With RPA@r²SCAN, we obtain for TaBSe (#166) a heat of formation of -0.86 eV atom⁻¹. With SevenNet-0 (machine-learned potential), we obtain for MgTeO4 (I-4) (remark: without LO-TO splitting) a top zone-centre optical mode of 815 cm^-1. Calculations on LaNiSb (F-43m) with LDA yield a heat of formation of -0.88 eV atom⁻¹. With PBEsol, we obtain for Hg3ZnTe4 (I-42m) a B0 of 44 GPa. With HSE06, we obtain for AlSiCN (#156) ((11-20)-plane biaxial strain: +1.5%) a computed minimum direct band gap of 5.032 eV. Calculations on ZnPb3Se4 (#38) with PBEsol yield a computed band gap of 0.18 eV. Calculations on Zn4Ag3Pt (#123) with PBEsol yield a wavenumber of the lowest-lying optical phonon at the Brillouin zone centre (negative if imaginary) of 49.44 cm^-1. Calculations on GaInLi2SeTe3 (#1) (P = 6 GPa) with r²SCAN+D4 yield a computed band gap of 0.56 eV. With PET-OMat-S (machine-learned potential), we obtain for Pb2FeMnLa (#119) (remark: not the ground state) an average volume per atom of 24.1 Å³/atom. With N12, we obtain for WNbHfC2 (#160) a heat of formation of -0.58 eV atom⁻¹. Calculations on Be2SeTe (#122) ((100)-plane biaxial strain: +0.75%) with vdW-DF-cx yield an average volume per atom of 19.9 Å³/atom. Calculations on Fe3CoMn2 (P4/mmm) with PBEsol (remark: doubtful) yield a density of states within about 0.2 eV of the Fermi energy of 1.207 states/eV per atom, a spin polarization around the Fermi energy of -15.00 %, a shear modulus (VRH average) of 147.9 GPa, a VRH Young's modulus of 360.8 GPa, an elastic constant C11 of 490.8 GPa and an elastic constant C12 of 18.47 GPa. Calculations on Ag2Au3Sr (#191) with PBEsol yield a ρ0λ within the basal plane of 17.84 10⁻¹⁶ Ω m², a product of resistivity and electron mean free path along the c direction of 9.525 10⁻¹⁶ Ω m², a Poisson's ratio (Voigt–Reuss–Hill average) of 0.340, a longitudinal sound speed in the polycrystalline material of 3.517 km s⁻¹, a polycrystalline shear wave velocity of 1.731 km s⁻¹ and a θD from the mean sound velocity of 210.9 K. With PBEsol, we obtain for AlW2Nb3 (#123) (in the V3W2Al lattice) a computed band gap of 0.00 eV. Calculations on Ti3SnO8 (C222) with RPA@r²SCAN yield a heat of formation of -2.83 eV atom⁻¹. Calculations on ZnMg4S5 (#119) with r2SCAN yield an average volume per atom of 21.9 Å³/atom.